DFT results

compound & symmetry & system & theory & remark & result & expt. \\
\hline
rutile GeO2 & P42/mnm & Ir substituting for Ge, 1 in 8 & r²SCAN & doubtful & substitution energy E$_{sub}$ 3.2 eV & - \\
CaI$_2$ & - & Se substitutional on I in a sheet, sublattice concentration 1/24 & HSE06 & - & lattice parameter a 4.543 Å; out-of-plane distance between the outermost atoms 3.525 Å; ⟨d⟩ from the doped site to its 3 NNs 2.918 Å; ΔA$_{atom}$/A$_{atom}$ 0.302 % & - \\
Ni$_6$SiS$_2$ & #107 & - & LDA (VWN) & - & calculated band gap E$_g$ 0.0 eV & - \\
ordered Ga$_{0.5}$Al$_{0.5}$P$_{0.5}$Sb$_{0.5}$ & #10 & neutral vacant Ga site, pure-element reservoirs, 32-atom supercell & r²SCAN+D3(BJ) & - & formation enthalpy 1.1 eV & - \\
GaAlP2 & P2/m & neutral P-on-Ga antisite, 48-atom cell, from the pure elements & r²SCAN+D3(BJ) & doubtful: it includes the strain energy of another functional's geometry & formation enthalpy 2.4 eV & - \\
ordered YTe$_{0.5}$S$_{0.5}$ & #194 & (11$\bar{2}$0) facet, thickness t = 8.0 Å & vdW-DF2 & - & DOS within ~0.2 eV of E$_F$ 0.788 states/eV per atom & - \\
Pd$_2$Te$_3$ & #166 & neutral Pd interstitial, 35-atom supercell, Pd-rich conditions & PBEsol & - & formation enthalpy -0.2 eV & - \\
BaGaAlSe4 & P4/nbm & - & HSE06 & - & calculated band gap E$_g$ 2.9 eV & - \\
Mg$_2$SiO$_4$ & #36 & Ge substitutional on Mg (6-fold site), sublattice concentration 1/20 & DD-RSH-CAM & - & calculated largest energy gap near the Fermi level 6.058 eV; calculated occupied-unoccupied gap 6.058 eV & undoped Mg2SiO4 (forsterite, Pnma): band gap 8.7 eV (300 K, normal-incidence specular reflectance) \\
B2 FeSi & - & Os substitutional on Fe, doped with 12.5% osmium & HSE06 & - & DOS within ~0.4 eV of E$_F$ 0.072 states/eV per atom & - \\
chalcopyrite CdGeAs$_2$ & - & Ru substitutional on Ge, doped with 25% ruthenium & HSE06 & - & lattice parameter a 5.954 Å; lattice parameter c 11.29 Å; ⟨d⟩ from the doped site to its 4 NNs 2.352 Å; per-atom volume change ΔV/V$_0$ -1.250 % & - \\
AlBN$_2$ & #7 & (010) facet, thickness t = 11.3 Å & HISS & - & E$_{vac}$ − E$_{CBM}$ 1.4 eV & - \\
CuMn$_2$Ge$_2$ & #51 & neutral Cu interstitial, 30-atom supercell & HISS & - & DOS within ~0.4 eV of E$_F$ 0.250 states/eV per atom; spin polarization around the Fermi energy -1.81 %; total spin magnetic moment of the cell 43.38 μB; maximum site-projected spin moment 3.955 μB & - \\
ordered ZnGe$_{0.5}$Si$_{0.5}$N$_2$ & #6 & neutral N antisite on the Zn site (4-fold site), 32-atom supercell & r²SCAN+D3(BJ) & - & total spin magnetic moment of the cell 1 μB; maximum site-projected spin moment 0.412 μB & - \\
Mg2Zn2Te3Se & Pm & - & r²SCAN & - & orientationally averaged effective hole mass (harmonic average) 0.438 m_e; energy relative to the composition-weighted average of MgZnTe$_2$ and MgZnSe$_2$ in their Pm forms 7.718 meV atom⁻¹ & - \\
Ga$_3$AlNAs$_3$ & #25 & Cd substitutional on Ga (site 3 of 3), sublattice concentration 1/12 & r²SCAN & - & lattice parameter a 3.726 Å; cell length b 3.887 Å; lattice parameter c 10.70 Å; ⟨d⟩ from the doped site to its 4 NNs 2.476 Å; per-atom volume change ΔV/V$_0$ 1.343 % & - \\